{"formula": "C10H11NO3S", "sg": "P-1", "xc": "r²SCAN+rVV10", "elastic constant (C44) [GPa]": 8.2, "elastic constant (C55) [GPa]": 4.9, "elastic constant (C66) [GPa]": 6.4, "elastic constant (C14) [GPa]": -0.4, "elastic constant (C15) [GPa]": 0.0, "elastic constant (C16) [GPa]": 0.1}
{"formula": "NiCo2Se6", "sg": "C2/m", "xc": "r²SCAN+rVV10", "remark": "elastically unstable", "elastic constant (C44) [GPa]": 25.3, "elastic constant (C55) [GPa]": 12.2, "elastic constant (C66) [GPa]": -7.2, "elastic constant (C15) [GPa]": -2.0, "elastic constant (C25) [GPa]": -19.1, "elastic constant (C35) [GPa]": -17.3}
{"formula": "Ba2AgSn3", "sg": "Fmmm", "xc": "DFT-r2SCAN", "elastic constant (C44) [GPa]": 20.4, "elastic constant (C55) [GPa]": 29.9, "elastic constant (C66) [GPa]": 22.1}
{"formula": "TiO(SO4)·H2O", "sg": "P212121", "xc": "DFT-r2SCAN", "elastic constant (C11) [GPa]": 104, "elastic constant (C12) [GPa]": 11.8, "elastic constant (C13) [GPa]": 18.7, "elastic constant (C22) [GPa]": 95.2, "elastic constant (C23) [GPa]": 14.8, "elastic constant (C33) [GPa]": 44.3}
{"formula": "double perovskite O6Sr2UZn", "xc": "DFT-r2SCAN", "elastic constant (C11) [GPa]": 197, "elastic constant (C12) [GPa]": 91.1, "elastic constant (C13) [GPa]": 105, "elastic constant (C22) [GPa]": 176, "elastic constant (C23) [GPa]": 101, "elastic constant (C33) [GPa]": 177}
{"formula": "KBiP4O12", "sg": "P21/c", "xc": "DFT-r2SCAN", "elastic constant (C44) [GPa]": 44.1, "elastic constant (C55) [GPa]": 28.6, "elastic constant (C66) [GPa]": 36.0, "elastic constant (C15) [GPa]": -6.7, "elastic constant (C25) [GPa]": -14.6, "elastic constant (C35) [GPa]": -14.6}
{"formula": "monoclinic MoRu5", "sg": "Cm", "xc": "DFT-r2SCAN", "elastic constant (C46) [GPa]": -3.9}
{"formula": "Ca3InGa", "sg": "Cmcm", "xc": "DFT-r2SCAN", "elastic constant (C44) [GPa]": 28.2, "elastic constant (C55) [GPa]": 14.2, "elastic constant (C66) [GPa]": 27.8}